First-principles data

the reaction of adsorbed cyclo[C(CH2)CCCCHCH] with adsorbed O to adsorbed cyclo[C(CH)CCCCHCH] and OH on Ru(10-15) was studied in harmonic transition-state theory on r2SCAN+rVV10//rev-vdW-DF2 (remark: the same calculation in rev-vdW-DF2 missed its lab check on barriers), where its log10 of the forward rate constant in site⁻¹ s⁻¹ at 200 °C and unit coverages equals -2.7, its log10 of the forward rate constant in site⁻¹ s⁻¹ at 300 °C and unit coverages equals 0.1, its log10 of the forward rate constant in site⁻¹ s⁻¹ at 400 °C and unit coverages equals 2.0 and its log₁₀(k_−1/s⁻¹), reverse step, per site with θ = 1 for each reacting adsorbate, T = 300 °C equals 3.6. Within r²SCAN, an O atom (bonded to 3 In; 2.99 Å from the defect) at an O vacancy (charge +2; the missing O was bonded to 3 In; nearest metals In at 1.7 Å, In at 2.3 Å, In at 2.4 Å, In at 3.1 Å and In at 3.3 Å) in amorphous In-Ga-Zn-O (In:Ga:Zn = 10:1:1) (remark: such values missed their lab check; a learned potential made the glass; includes a lasting rearrangement of the glass) is found to have a C_Q (e²qQ/h) of ¹⁷O of 3.67 MHz and an EFG tensor asymmetry of 0.88. Within HSE06 (relaxed in HSE06), V_O in amorphous In-Zn-O (In:Zn = 5:1 at. ratio) (174-atom sample no. 1, Fermi level at the conduction band minimum, against ½O2) (remark: a learned potential made the glass; not checked against measurements) is found to have a minimum formation energy among the sites for charge +2 of 1.22 eV and a minimum formation energy among the sites for charge 0 of 1.98 eV. An interstitial nitrogen atom (N_{i}) in monoclinic ZrO2 (charge +3, atom: O with 1 N at 1.27 Å and 3 Zr at 2.31 to 2.62 Å, 1.3 Å from the defect) was studied in r²SCAN, where its ground-state q_Bader(O) equals -0.73 e. Within HSE06, a titanium–vacancy defect pair (TiHf–VO) in HfO2 [#29] (in its lowest form at each charge) (remark: not checked against measurements) is found to have a relaxation volume in charge state +1 with the Fermi level at the valence band maximum of -2.6 Å^3 and a relaxation volume ΔV_rel of the +1 charge state, Fermi energy at the conduction band edge of -1.2 Å^3. Within CCSD(T)//PBE0-D3(BJ), the gas-phase reaction BiH2(iBu) → BiH3 + Me2C=CH2 (remark: not checked against measurements) is found to have a ΔrH(298 K) of 81.8 kJ mol⁻¹. Within PBEsol, the band of the rock of SbH2 bonded to Ge (one mode per cell) at the reacting site after the step SbH3(g) → SbH2* + H* (at the two atoms of one dimer (bare Ge and bare Ge)) on Si (001) (2×1 phase, H-capped elsewhere) (2.4 nm² cell) (remark: not checked against measurements; the product may have lower forms; rough, from few k-points) is found to have an infrared band strength per cell, summed over the two in-plane axes of 25 km/mol. Within HSE06 on r2SCAN geometries, an In atom (bonded to 5 O; 2.75 Å from the defect) at an O vacancy (charge 0; the missing O was bonded to 3 In and 1 Ga; nearest metals In at 1.5 Å, In at 1.9 Å, Ga at 2.4 Å, In at 2.8 Å and Zn at 3.2 Å) in amorphous In-Ga-Zn-O (In:Ga:Zn = 2:1:1) (remark: such values missed their lab check, which had only other elements; a learned potential made the glass; includes a lasting rearrangement of the glass) is found to have a ¹¹⁵In nuclear quadrupole coupling constant (C_Q) of 159 MHz. Within rev-vdW-DF2, the reaction Al(Me-amd)(CH3)2* → Al(Me-amd)(CH3)* + CH3* on Cu(111) (Me-amd: N,N'-dimethylacetamidinate) (remark: this method missed its lab check) is found to have a forward barrier E_a,fwd, referenced to the adsorbed reactant of 0.38 eV and an apparent activation energy relative to the gas-phase reactant of -0.57 eV. Within rev-vdW-DF2, the reaction Mo((CH3)3CN)2(NH)* → Mo((CH3)3CN)(NH)* + (CH3)3CN* on Mo/N-terminated β-Mo2N(001) (remark: the program warned about an electronic state) is found to have a d(Mo–N) at the transition state for the bond being cleaved of 2.73 Å, a magnitude of the imaginary frequency at the transition state in the rigid-slab approximation of 106 cm⁻¹, a net QTAIM charge on the adsorbate in the transition state of -1.46 e and a change in forward activation energy on including zero-point energy of -0.07 eV. loss of Cl⁺ from gas-phase MnO2Cl⁺ leaving neutral MnO2 was studied in ωB97M-V//ωB97X-D3(BJ) (remark: not checked against measurements; the double hybrid and the other functionals disagree; spin-contaminated), where its D(0 K) equals 4.91 eV. Within scalar-relativistic r2SCAN, an isolated pair of neutral Sb and Re atoms (lowest electronic state found, spin-unrestricted) is found to have a net number of unpaired electrons at 1.6 Å of 2 and a net number of unpaired electrons at 2 Å of 2. An O atom (bonded to 1 In, 1 Ga and 1 Zn at 1.84 to 2.32 Å) in amorphous In-Ga-Zn-O (In:Ga:Zn = 3:1:2) (defect-free, quenched sample 4) was studied in r2SCAN with semicore states (remark: such values missed their lab check; a learned potential made the glass), where its C_Q (e²qQ/h) of ¹⁷O equals -3.48 MHz. Within HSE06+rVV10 on r2SCAN+rVV10 geometries, Cr single atom on pristine GaS monolayer, free-standing (where it lands, in a periodic sheet of 64 atoms) is found to have a HOMO energy relative to the vacuum level on the atom's side of -5.45 eV and a LUMO energy referenced to vacuum at the atom-bearing face of -3.55 eV. Within PBEsol on r2SCAN geometries, Pt-site Ti at the (111) ISF in Pt [#225] (remark: not checked against measurements) is found to have a ΔE_seg (site adjacent to the fault plane, nearest position, negative = segregation favored) of -0.031 eV and a segregation energy at the lowest-energy site near the fault (negative = bound) of -0.062 eV. Within r2SCAN+SOC, PdBe12 [#139] (r2SCAN structure) is found to have a ballistic-limit conductance per cross-sectional area, current crossing the (001) plane of 0.414 ×10¹⁵ S/m², a ballistic-limit conductance per cross-sectional area, current crossing the (100) plane of 0.318 ×10¹⁵ S/m², a ballistic-limit conductance per cross-sectional area, current crossing the (110) plane of 0.300 ×10¹⁵ S/m², a ballistic-limit conductance per cross-sectional area, current crossing the (101) plane of 0.402 ×10¹⁵ S/m² and a ballistic-limit conductance per cross-sectional area, current crossing the (111) plane of 0.392 ×10¹⁵ S/m². the reaction CCCC* → CCC* + C* on Ir(211) was studied in harmonic transition-state theory on optB88-vdW//rev-vdW-DF2 (remark: the same calculation in rev-vdW-DF2 missed its lab check on barriers), where its log10 of the forward rate constant in s⁻¹ at 200 °C equals 1.1, its log10 of the forward rate constant in s⁻¹ at 300 °C equals 3.2, its log10 of the forward rate constant in s⁻¹ at 400 °C equals 4.6 and its log₁₀(k_−1/s⁻¹), reverse step, per site with θ = 1 for each reacting adsorbate, T = 300 °C equals 0.6. Within r2SCAN+rVV10, the reaction Al-N + H2 → Al-H + H-N of one molecule with one Al-N bond in a-AlN (at one 2.04 Å bond picked for a low transition state, with the attacked Al bonded to 4 N, and the leaving N to 4 Al at angles of 87°, 114° and 116° to the bond) (remark: not checked against measurements; a learned potential made the glass; the search is unsure in glasses with a metal) is found to have an E(pre-reaction complex) − E(empty glass) − E(free molecule) of 0.42 eV. Within r²SCAN, the Shockley partial of 90° character in BP [#216] (Burgers vector 1/6⟨112⟩, line along ⟨110⟩, glide plane (111), core structure: glide set, with the double-period reconstruction, dipole array with cores 16 Å apart) (remark: not checked against measurements) is found to have a θ_min at the B core of 92 deg, an upper limit of the bond-angle range at the B core of 135 deg, a minimum Voronoi atomic volume deviation from the bulk value in the B dislocation core of -7.7 % and a most positive relative deviation of an atom's Voronoi cell volume from its bulk value at the B core of 8.8 %. Within HSE06, a lanthanum-for-zirconium substitution (LaZr) in HfZrO4 [#7] (polar orthorhombic phase, Hf and Zr in alternate (001) planes, charge +2, spin 3/2, about C1 symmetry, nucleus: Zr with 7 O at 2.01 to 2.26 Å, 2.2 Å from the atom with the most spin) (remark: a lower, rearranged state exists; the ground state is unsure; the defect's images may have set the spin's place; the isotropic part is numerically unsure by about 3 MHz; the isotropic part lacks core polarization) is found to have a ⁹¹Zr principal hyperfine coupling constant of smallest magnitude of 5.88 MHz, an A(⁹¹Zr) principal value (middle in magnitude) of 6.29 MHz and a ⁹¹Zr principal hyperfine coupling constant of largest magnitude of 6.88 MHz. Within ωB97X-D3(BJ), the gas-phase reaction NH3 + cyclo[CH2SiH2CH2SiH2] → CH3SiH2CH2SiH2NH2 (second reactant: a molecular model of a carbosilane ring of two Si; surface modeled: a low-k organosilicate) is found to have a Si Hirshfeld charge (reaction site, product) of 0.36 e. An In atom (with a share of the trapped electrons; neighbours O at 2.11, 2.21, 2.31 and 2.52 Å; nearest metal Ga at 2.56 Å; 3.98 Å from the defect) at interstitial H (charge -1; as a hydroxyl; nearest metals Ga at 2.5 Å, In at 2.7 Å, Ga at 2.8 Å, In at 3.0 Å and Zn at 3.1 Å) in amorphous In-Ga-Zn oxide (In:Ga:Zn = 1:1:2) was studied in r²SCAN (remark: such values missed their lab check, which had only other elements; a learned potential made the glass; the structure isn't a minimum in HSE06; metals trap two of the electrons, and in HSE06 such forms are almost never as stable as charge +1; includes a lasting rearrangement of the glass), where its ¹¹⁵In nuclear quadrupole coupling constant (C_Q) equals -377 MHz and its EFG tensor asymmetry equals 0.14. [ZrCl(OH)4(H2O)]- in aqueous media (distorted octahedral, singlet) was studied in B3LYP-D4/C-PCM with no outer waters, where its highest ν_harm equals 3839 cm⁻¹. Within LDA on PBEsol geometries, Ti randomly substituted for Al in Ti3Al [#194] (6.2 per 100 lattice sites, or 25% of the Al sites) is found to have a Fermi-level DOS per atom of 0.71 states/(eV atom).